Computed values

## MgTiOsSn (F-43m)
HSE06 results
calculated minimum direct band gap: 1.20 eV

## CuZn2InSe4 (I-42m)
HSE06 results
calculated minimum direct band gap: 1.48 eV

## K3NCl6 (C2/m)
HSE06 results
calculated minimum direct band gap: 3.87 eV

## RbSiF5 (Pna21)
PBE0 results
calculated minimum direct band gap: 10.21 eV
crystal density: 3.30 g cm⁻³
energy relative to the most stable decomposition products: 21 meV/atom